* Hf3ZrS3Se5 (space group Cm): r2SCAN meta-GGA (remark: doubtful: it includes the strain energy of another functional's geometry) formation energy -1.7 eV per atom
* Hf<sub>3</sub>PtS<sub>8</sub> (space group P-3m1): vdW-DF2 formation energy -1.4 eV per atom
* NbMoTi<sub>2</sub>O<sub>8</sub> (space group C222): GGA-PBEsol formation energy -2.7 eV per atom
* YCu<sub>2</sub>Sc<sub>2</sub>Te<sub>2</sub>O<sub>4</sub> (space group I4/mmm): r2SCAN+D3(BJ) formation energy -2.4 eV per atom